Computed values

When GaRu₂Hf (P4/mmm) is calculated with LDA, the electronic DOS in a window of about ±0.2 eV centered on the Fermi energy is 0.551 states/eV per atom and the Fermi velocity averaged over the Fermi surface is 4.522 10⁵ m/s. We ran PBEsol on GaAlN2 (P-4m2) (at 5 GPa) (remark: without LO-TO splitting) and found that its highest optical phonon frequency at Γ is 788 cm^-1. We ran LDA on NiCuO₂ (C2/m) (ε_biax = -0.5% in the (001) plane) and found that its magnetic moment is 0.24 Bohr magnetons per atom. We ran PBEsol on GaAlIn₄N₆ (Pm) (+1% [100] uniaxial strain) (remark: without LO-TO splitting) and found that its highest optical phonon frequency at Γ is 665 cm^-1. When CdMgS₂ (P4̄m2) (ε_biax = -1.2% in the (001) plane) is calculated with PBEsol on HSE06 bands+SOC, the directionally averaged electron mobility at 300 K is 249.7 cm²/Vs, the average electron mobility in the strained plane at 300 K is 249.5 cm²/Vs, the out-of-plane electron mobility at 300 K under in-plane strain is 250.1 cm²/Vs, the directionally averaged hole mobility at 300 K is 21.40 cm²/Vs, the mean in-plane hole mobility at 300 K (plane of strain) is 22.61 cm²/Vs and the μ_h (300 K, perpendicular to the strained plane) is 18.97 cm²/Vs. When Co₄Fe₃Ge (P4/mmm) (at 4 GPa) is calculated with PET-OMat-S (machine-learned potential) (remark: without LO-TO splitting), the highest optical phonon frequency at Γ is 300 cm^-1. We ran LDA on TiPdGe (P-62m) and found that its electronic DOS in a window of about ±0.2 eV centered on the Fermi energy is 0.564 states/eV per atom. When Sn₂Ge₅Si (P3m1) (uniaxial [0001] strain of +3%, laterally clamped) is calculated with HSE06, the calculated energy band gap is 0.00 eV. When Ti₃WN₄ (Pmm2) is calculated with MS2, the electronic DOS in a window of about ±0.2 eV centered on the Fermi energy is 0.277 states/eV per atom, the degree of spin polarisation around E_F is -58.40 % and the highest spin moment of any atom is 0.608 μ_B. When PdCeSb (P6₃/mmc) is calculated with PBEsol, the shear sound speed (polycrystalline) is 1.935 km s⁻¹ and the θ_D from the mean sound velocity is 226.2 K. When YLa₂Mg (P4mm) (ε_biax = +1.6% in the (001) plane) is calculated with LDA, the V/N is 29.6 Å3/atom. When B3As2Sb (Imm2) (+3% uniaxial strain along [010]) is calculated with PBEsol, the lattice constant a is 3.481 angstrom, the unit cell dimension b is 10.77 angstrom, the cell parameter along the c axis is 4.891 angstrom, the calculated density is 5.508 g/cc, the average nearest-neighbour interatomic distance is 2.119 angstrom and the minimum first-shell coordination distance d_min of B is 2.099 angstrom. When Y₂SbSe (C2/m) is calculated with r2SCAN, the lattice constant a is 7.352 angstrom, the unit cell dimension b is 4.247 angstrom, the cell parameter along the c axis is 7.312 angstrom, the calculated density is 5.845 g/cc, the average nearest-neighbour interatomic distance is 2.976 angstrom and the mean separation ⟨d⟩ between yttrium and its 6 closest neighbors is 2.996 angstrom. When SrTlSCl (R3m) is calculated with HSE06, the calculated energy band gap is 3.55 eV. When In3AlSb4 (I-42m) is calculated with r2SCAN (remark: without LO-TO splitting), the highest optical phonon frequency at Γ is 300 cm^-1. In experiments on CuYSe2 (trigonal, P-3), the density is 5.57 g/cm³ (X-ray). When CuYSe₂ (R3̄m) is calculated with r2SCAN, the calculated density is 4.445 g/cc, the average nearest-neighbour interatomic distance is 2.395 angstrom, the lattice constant a is 4.235 angstrom, the cell parameter along the c axis is 22.40 angstrom and the mean first-shell distance ⟨R⟩ for the Se site is 2.238 angstrom.